The point defect Ti_Si in nickel monosilicide (space group Pnma) was studied in r2SCAN (remark: not checked against measurements), where its E_f − E_f,min for Ti sites, Ni-rich limit bounded by zero native defect formation energy equals 0.00 eV, its E_f − E_f,min for Ti sites, Si-rich limit bounded by zero native defect formation energy equals 2.11 eV and its relative formation energy of Ti (most stable site = 0) at chemical potentials midway between the two limits equals 0.01 eV.
a free-standing (001) film of 10 cation layers cut from rutile (P42/mnm) TiO2 (at +2% biaxial strain, bare) was studied in r²SCAN+rVV10 (remark: not checked against measurements), where its interlayer spacing between cation layers 1 and 2 (numbered from the surface with the higher vacuum level) equals 0.805 angstrom, its interlayer spacing between cation layers 2 and 3 (numbered from the surface with the higher vacuum level) equals 2.039 angstrom, its interlayer spacing between cation layers 3 and 4 (numbered from the surface with the higher vacuum level) equals 1.032 angstrom, its interlayer spacing between cation layers 4 and 5 (numbered from the surface with the higher vacuum level) equals 1.873 angstrom, its interlayer spacing between cation layers 5 and 6 (numbered from the surface with the higher vacuum level) equals 1.090 angstrom and its interlayer spacing between cation layers 6 and 7 (numbered from the surface with the higher vacuum level) equals 1.874 angstrom.
A surface Mo atom (bonded to H and 10 Mo, and to As of the adsorbate; level with the adsorbate-free surface's top heavy atom) beside reacted AsH3 (split into As (on Mo) and 3 × H (on Mo)) on bare Mo(110) (coverage 0.89 per nm²) was studied in r²SCAN+rVV10 (remark: other products may be lower), where its Mo-H bond distance equals 2.01 angstrom, its Mo-Mo bond length (min) equals 2.68 angstrom, its longest Mo–Mo bond length equals 3.28 angstrom and its Mo–As bond length to the adsorbate equals 2.50 angstrom.
an added Ir atom in a-Ni50Ta50 (relaxed from the largest voids, mean over sites) was studied in PBEsol on r²SCAN geometries (remark: the same calculation in r2SCAN missed its lab check; a learned potential made the glass; single hops understate the barrier to diffusion), where its minimum single-hop barrier equals 1.71 eV.
Within r²SCAN with semicore states, an O atom (bonded to 3 In at 2.02 to 2.12 Å) in InGaZnO4 in a low-density amorphous state at 5.53 g/cm³ (defect-free, quenched sample 8) (remark: such values missed their lab check; a learned potential made the glass) is found to have a C_Q (e²qQ/h) of ¹⁷O of 5.18 MHz.
Within PBEsol on HSE06 geometries, a Si dangling bond (backed by two Si and one Ge, a model of the Pb1 centre) (charge -1; 0.7 Å into the Si0.75Ge0.25 from the interface; nearest its centre are Si at 0.0 Å, Si at 2.3 Å and Si at 2.3 Å) in a stack of SiO2 on Si0.75Ge0.25(001) biaxially strained to the Si lattice constant (remark: atoms' shifts narrowly missed their lab check; one small model of the interface; the alloy is an ordered stand-in) is found to have an initial-state ΔBE(Si 2p) due to the defect (avg. of 2 atoms, 3.9 Å from defect center) of -0.39 eV, a defect-induced Si 2p core-level binding-energy shift without final-state effects, for an individual atom 4.0 Å from the defect centre of -0.32 eV and a defect-induced Si 2p core-level binding-energy shift without final-state effects, for an individual atom 4.1 Å from the defect centre of -0.30 eV.
Within ωB97M-V//r²SCAN+rVV10, HfCl4 adsorbed on Si(111), with one CH3 on each top Si atom (coverage 0.87 per nm², intact) (remark: not checked against measurements) is found to have an adsorption energy (negative if bound) of -0.44 eV.
gaseous AlMe2Br was studied in PBE0-D3(BJ), where its molecular dipole equals 2.14 D, its HOMO energy, E_HOMO equals -7.76 eV, its calculated ε_LUMO − ε_HOMO equals 6.97 eV, its zero-point vibrational energy (ZPVE) equals 189.0 kJ/mol, its S°(298 K) equals 362 J/(mol K) and its calculated harmonic wavenumber of the strongest IR absorption band equals 746 cm-1.
Within TASK on r²SCAN+rVV10 geometries, Nb-doped 2H-MoTe2 (P63/mmc, 12.5% of Mo sites substituted, 1.6×10²¹ cm⁻³) (bulk layered crystal, periodic array of neutral dopants, at the undoped r2SCAN+rVV10 lattice, no spin-orbit coupling) (remark: not checked against measurements) is found to have a Nb contribution to the conduction band minimum of 1.8 % and an energy of the minority-spin conduction band edge relative to the majority-spin edge of 0.009 eV.
Within HSE06, the point defect Be_In in bixbyite indium sesquioxide (space group Ia-3) (on the In site with 6 O neighbours at a mean 2.19 Å, net spin 1 μB at charge 0 and 0 μB at charge -1) (remark: the same atoms are lower as another defect; the carrier changes its orbital on the way; the host also self-traps holes; from an extrapolated curve; such barriers missed their lab check, and real ones can be far lower) is found to have a classical thermal barrier for hole capture from the 1D configuration-coordinate model, starting charge state -1 of 0.01 eV.
Within r²SCAN ΔSCF on r²SCAN+rVV10 geometries, a C atom (in C3H7Cl2Si; bonded to 2 H, C and Si) of reacted Si(nPr)Cl3 (split into C3H7Cl2Si (on O) and Cl (with no bond to the surface)) on amorphous Al2O3 with 7.2 OH per nm² (coverage 0.90 per nm²) (remark: its lab check passed, but had no case like this; one small patch, and a learned potential made the glass; the surface is metastable, as it has a lower form; other products may be lower) is found to have a C 1s BE (vs. E_vac of the adsorbate-free surface, one-point calibration to experiment) of 289.63 eV.
the conversion of aqueous [PtCl5(OH)]²⁻ to [PtCl6]²⁻ and H2O by H⁺ and Cl⁻ ions was studied in r²SCAN-D4/SMD//B3LYP-D4 with 12 explicit outer waters (remark: not checked against measurements, and ωB97M-V/SMD's mean absolute error on binding constants is 1.8 log units), where its decadic logarithm of Keq at 25 °C equals 2.2.
Within ωB97M-V/SMD//B3LYP-D4, Si-O bond hydrolysis (Ti silicate cluster: Si(OH)3-OTi(OH)3, acid: H3O⁺, solvent: water) (3 further explicit waters, etchant at 1 mol/L, associative path) (remark: this method missed its lab check; includes the metal's uptake of water; the metal may hold too few waters; forms with a further bridge, which can be much lower, were left out) is found to have an electronic energy of the product complex relative to the isolated reactants of -60.2 kJ/mol.
a Pca2_1 Hf0.5Zr0.5O2 (101) slab in vacuum (16 cation layers) (polar axis c, Hf and Zr in alternate planes, bare) was studied in r²SCAN+rVV10 (remark: not checked against measurements; it may have no barrier to the lower form; only metastable), where its effective CN in cation plane 1, counted from the surface toward which the polarization points equals 5.2, its effective CN in cation plane 2, counted from the surface toward which the polarization points equals 6.6, its effective CN in cation plane 3, counted from the surface toward which the polarization points equals 6.6, its effective CN in cation plane 4, counted from the surface toward which the polarization points equals 6.6, its effective CN in cation plane 5, counted from the surface toward which the polarization points equals 6.6 and its effective CN in cation plane 6, counted from the surface toward which the polarization points equals 6.5.
Gd-doped polar orthorhombic Hf0.5Zr0.5O2 (Pca2₁) with Gd on 6.25% of cation sites and charge-compensating vacancies on 1.56% of O sites ((001) film at -3% biaxial strain, one quasi-random Hf15Zr15Gd2O63 cell) was studied in PBEsol (remark: not checked against measurements), where its mean strain-clamped static permittivity, electronic plus ionic equals 22.8, its film k value (static, out-of-plane, fixed strain) equals 25.8, its tr(ε∞)/3 equals 5.29, its clamped static relative permittivity along a (long axis) equals 19.3, its constant-strain static dielectric constant, b-axis component equals 23.2 and its εc at fixed strain (static, polar axis) equals 25.8.
gaseous MoCl2(CO)3⁺ (doublet, cation of: tricarbonyldichloromolybdenum) was studied in B2GP-PLYP-D3(BJ)//ωB97X-D3(BJ), where its electronic energy difference E(quartet) − E(doublet) equals 0.51 eV.